First-principles data

We ran LAK on r²SCAN geometries on an O atom (bonded to 2 In and 2 Zn; 3.01 Å from the defect) at interstitial H (charge +1; as a hydroxyl; nearest metals Zn at 2.4 Å, Zn at 2.6 Å, Zn at 2.6 Å, Zn at 2.6 Å and Zn at 2.7 Å) in In-Zn-O in the amorphous phase (In:Zn at. ratio 1:2) (remark: such values missed their lab check; a learned potential made the glass; the structure isn't a minimum in HSE06) and found that its NQCC C_Q for ¹⁷O is -3.09 MHz.
When the electron-induced dipolar dissociation of gaseous SiF3(NH3) into F⁻ and SiF2(NH3)⁺ is calculated with CCSD(T)//ωB97X-D3(BJ) (remark: not checked against measurements), the thermochemical threshold at 0 K is 8.94 eV.
When a C atom (bonded to 3 H and Al; one of 2 alike) of intact adsorbed AlMe2Cl on α-cristobalite SiO2(101) with 2.4 OSiMe3 and 2.4 OH per nm² (coverage 0.61 per nm²) is calculated with r²SCAN+rVV10 (remark: one of several forms of this termination), the shortest C-H bond distance is 1.09 Å, the max. C-H bond distance is 1.10 Å, the C-Al bond distance is 1.96 Å and the height z (z = 0 at the top heavy atom of the adsorbate-free surface) is -0.6 Å.
When gaseous TaFCl2⁺ (doublet, cation of: dichlorofluorotantalum) is calculated with ωB97X-D3(BJ), the Ta partial atomic charge (Hirshfeld) is 0.99 e, the F partial atomic charge (Hirshfeld) is -0.12 e, the partial charge per Cl atom (Hirshfeld) is 0.07 e, the Hirshfeld spin population on the Ta atom is 0.99, the Hirshfeld spin population on the F atom is 0.00 and the per-atom Cl Hirshfeld spin population is 0.00.
When interstitial N in BN (F-43m) (charge +1, spin 1, about D2d symmetry, nucleus: N with 1 N at 1.24 Å and 2 B at 1.49 Å, part of the defect and with the most spin, mean of 2 alike) is calculated with DFT-HSE06, the Np↑ − Np↓ in the atom's PAW sphere is 0.557 electrons.
When the reaction Cl* + H* → HCl(g) (recombinative desorption) at two neighbouring top atoms (Si-Cl and Si-H) on otherwise H-terminated Si(111) (1.15 nm² cell) is calculated with r²SCAN+rVV10, the zero-point energy correction to the reaction energy to the separated products is -0.08 eV.
We ran scalar-relativistic r²SCAN on an isolated pair of neutral C and Ta atoms (lowest electronic state found, relative to the separate atoms) (remark: not checked against measurements; lacks spin-orbit coupling, which matters here) and found that its pair interaction energy at an interatomic distance of 1.4 Å is -1.352 eV and its pair interaction energy at an interatomic distance of 1.5 Å is -3.700 eV.
When the aqueous ionization of [SrCl(H2O)7]⁺ to [SrCl(OH)(H2O)5] and H⁺ accompanied by H2O loss is calculated with LC-ωPBE-D3(BJ)/SMD//B3LYP-D4 with no outer waters and a literature proton hydration energy (remark: the same calculation in ωB97M-V/SMD missed its lab check; the method's mean absolute error on like measurements is 4.1 log units), the pK_a at 25 °C is 17.5.